First-principles data

With r2SCAN, we obtain for monoclinic cerium orthoniobate a density of 6.03 g cm⁻³, a formation energy ΔE_cp relative to the most competing phases of -74 meV per atom and a cohesive energy per atom of 7.01 eV per atom.

Calculations on LiGd4O2N3 (P3m1) with r2SCAN yield a density of 7.98 g cm⁻³, a formation energy ΔE_cp relative to the most competing phases of 38 meV per atom and a cohesive energy per atom of 6.03 eV per atom.

With r2SCAN, we obtain for NeBe₃AlF₉ (R32) a density of 2.06 g cm⁻³, a formation energy ΔE_cp relative to the most competing phases of 20 meV per atom and a cohesive energy per atom of 4.98 eV per atom.

With r2SCAN, we obtain for the Au-In-Sn compound Au₃In₂Sn₄ (I4̄m2) a density of 9.68 g cm⁻³, a formation energy ΔE_cp relative to the most competing phases of 26 meV per atom, a cohesive energy per atom of 3.26 eV per atom and a DOS at the Fermi level of 0.31 per eV per atom.

Calculations on Al₂VO₄(PO₄) (P3₂21) with r2SCAN+U yield a density of 2.61 g cm⁻³ and a formation energy ΔE_cp relative to the most competing phases of 21 meV per atom.

Calculations on PbBiSe₂Br (C2/m) with r2SCAN+rVV10 yield a density of 6.95 g cm⁻³, a formation energy ΔE_cp relative to the most competing phases of 34 meV per atom and a cohesive energy per atom of 3.14 eV per atom.

Calculations on NaAu (Fm-3m) with PBE yield a density of 6.61 g cm⁻³, a formation energy ΔE_cp relative to the most competing phases of 189 meV per atom and a cohesive energy per atom of 2.20 eV per atom.

Calculations on iron ruthenium aluminum silicide (Fe₂Ru₆AlSi₃) (P4/mmm) with r2SCAN yield a density of 9.02 g cm⁻³, a formation energy ΔE_cp relative to the most competing phases of 49 meV per atom, a cohesive energy per atom of 5.90 eV per atom and a DOS at the Fermi level of 0.35 per eV per atom.